Simulation summary

We ran PET-OMat-S (machine-learned potential) on NbMo4Si in Amm2 and found that its atomic volume is 15.6 A^3/atom.
We ran LDA on HfPdCuIn in #216 (+3% biaxial strain in the (110) plane) and found that its DOS near E_F (about ±0.2 eV) is 0.407 states/eV per atom and its average Fermi velocity is 4.948 10⁵ m/s.
We ran PET-MAD-S 1.6 (machine-learned potential) on MgZnTl2F6 in #225 and found that its B_0 is 78 GPa.
We ran PBEsol+D3 on LaLuSe3 in #62 (remark: doubtful: it includes the strain energy of another functional's geometry) and found that its formation enthalpy is -1.96 eV atom⁻¹.
We ran r2SCAN on L21 NbCo2Al (+1.6% biaxial strain in the (001) plane) and found that its magnetic moment is 0.50 μB per atom. As measured, unstrained NbCo2Al (L2_1, Fm-3m) has a saturation moment per atom of 0.338 μB.
When SiN2 in #205 (+1% uniaxial strain along [111]) is calculated with N12, the strain energy is 1.812 meV atom⁻¹ and the σ_uniaxial (tensile > 0) is 8.639 GPa.
We ran r2SCAN+rVV10 on GeAlGaO4 in Cc and found that its atomic volume is 14.0 A^3/atom.
We ran PBEsol on Cs2ScAlTe4 in C2 (+2% biaxial strain in the (001) plane) and found that its strain energy is 2.198 meV atom⁻¹ and its average in-plane stress (tensile positive) is 0.407 GPa.
When Zn2GeTe4 in #121 (-1.5% uniaxial strain along [100]) is calculated with PBEsol, the strain energy is 0.672 meV atom⁻¹ and the σ_uniaxial (tensile > 0) is -0.481 GPa.
We ran rev-vdW-DF2 on Sn2SO2 in Cm and found that its calculated band gap is 1.29 eV.
We ran optB88-vdW on InGaAt6 in #5 and found that its atomic volume is 43.3 A^3/atom.
We ran PBEsol on Sc5In3N8 in #71 (remark: doubtful) and found that its relative permittivity ε_r (electronic contribution, averaged over directions) is 10.07, its orientation-averaged phonon thermal conductivity at room temperature is 12.29 W/m·K, its isotopically pure lattice thermal conductivity κ_pure at room temperature, averaged over x, y and z is 12.30 W/m·K and its mean long-wavelength refractive index is 3.173.